DFT-PBEsol gives TiRhAs (F-43m) a longitudinal wave velocity of the polycrystalline aggregate of 5.786 km/s, a shear sound speed (polycrystalline) of 2.816 km/s and a θD from the mean sound velocity of 370.1 K.
DFT-PBEsol predicts that orthorhombic Ni5Al (#59) has a longitudinal wave velocity of the polycrystalline aggregate of 6.372 km/s, a shear sound speed (polycrystalline) of 3.346 km/s and a θD from the mean sound velocity of 505.4 K.
MACE-MPA-0 (machine-learned potential) predicts that cubic barium oxide (BaO) (#216) has a longitudinal wave velocity of the polycrystalline aggregate of 3.727 km/s, a shear sound speed (polycrystalline) of 1.494 km/s and a θD from the mean sound velocity of 167.0 K. In the lab, BaO (NaCl structure, Fm-3m) shows a Debye temperature of 291 K (from elastic constants, from measured elastic constants). In the lab, BaO (rock salt, Fm-3m) shows a longitudinal speed of sound of 4.528 km/s (296 K, adiabatic, Hill average of single-crystal constants, ultrasonic pulse) and a transverse speed of sound of 2.476 km/s (296 K, adiabatic, Hill average of single-crystal constants, ultrasonic pulse).
DFT-r2SCAN gives monoclinic ordered GaP0.5Sb0.25As0.25 (#6) a longitudinal wave velocity of the polycrystalline aggregate of 5.263 km/s, a shear sound speed (polycrystalline) of 3.096 km/s and a θD from the mean sound velocity of 360.2 K.
DFT-PBEsol predicts that MnIrCoPb (Imm2) has a longitudinal wave velocity of the polycrystalline aggregate of 4.192 km/s, a shear sound speed (polycrystalline) of 1.844 km/s and a θD from the mean sound velocity of 251.5 K.
DFT-PBEsol predicts that MnRe3Al2 (Amm2) (remark: doubtful: it relaxed to a cell whose proportions differ from the given one's by over 8%) has a longitudinal wave velocity of the polycrystalline aggregate of 5.673 km/s, a shear sound speed (polycrystalline) of 3.171 km/s and a θD from the mean sound velocity of 441.6 K.
DFT-PBEsol gives orthorhombic ordered Al0.75Ga0.25P0.75Sb0.25 (#38) a longitudinal wave velocity of the polycrystalline aggregate of 6.203 km/s, a shear sound speed (polycrystalline) of 3.487 km/s and a θD from the mean sound velocity of 410.2 K.
PET-OMAD-S (machine-learned potential) gives cubic Ba2AuCu (#225) a longitudinal wave velocity of the polycrystalline aggregate of 2.545 km/s, a shear sound speed (polycrystalline) of 1.285 km/s and a θD from the mean sound velocity of 139.2 K.